First-principles data

compound, space group, theory, r2SCAN gap without the coupling [eV]
C₃₆H₃₀As₂N₂O₄Pd, No. 2, r2SCAN meta-GGA, 3.00
CaSc₂S₄, No. 62, r2SCAN meta-GGA, 1.65